Calculations on Ti₃Fe₂Zn in P4/mmm with DFT (LDA) yield a density of states within about 0.2 eV of the Fermi energy of 0.526 states/eV per atom.